{"compound": "Na2ZnSnSe4", "space_group": "Fmm2", "method": "DFT (PBEsol)", "E_form [eV per atom]": -0.7}
{"compound": "HgPbTe2", "space_group": "P-4m2", "method": "RPA@r²SCAN", "E_form [eV per atom]": -0.1}
{"compound": "Cs2CdAsH", "space_group": "P21/m", "method": "hybrid DFT (HSE06)", "remark": "doubtful: it includes the strain energy of another functional's geometry", "E_form [eV per atom]": -0.4}
{"compound": "CaLa2Se3", "space_group": "P-3m1", "method": "DFT (LDA)", "remark": "doubtful: it includes the strain energy of another functional's geometry", "E_form [eV per atom]": -2.0}
{"compound": "NbPt4Se8Te2", "space_group": "P3m1", "method": "rVV10", "E_form [eV per atom]": -0.4}
{"compound": "LiCd2GaS4", "space_group": "I-42m", "method": "vdW-DF-C09", "E_form [eV per atom]": -0.9}
{"compound": "PtInGa", "space_group": "P4/nmm", "method": "hybrid DFT (HSE06)", "E_form [eV per atom]": -0.6}
{"compound": "NiNb4", "space_group": "C2/m", "method": "MACE-MPA-0 (machine-learned potential)", "E_form [eV per atom]": 0.0}
{"compound": "Cu2InGaS4", "space_group": "I-42m", "method": "PET-MAD-S 1.6+D3(BJ) (machine-learned potential)", "E_form [eV per atom]": -0.7}
{"compound": "Sr2ZrAu3Sb4", "space_group": "P-4m2", "method": "DFT (PBEsol)", "E_form [eV per atom]": -0.6}
{"compound": "Sc5Mn4Cu", "space_group": "P4/mmm", "method": "DFT (PBEsol)", "E_form [eV per atom]": 0.0}
{"compound": "AgNCO", "space_group": "Cm", "method": "HSE06+D3(BJ)", "remark": "doubtful: it includes the strain energy of another functional's geometry", "E_form [eV per atom]": -0.2}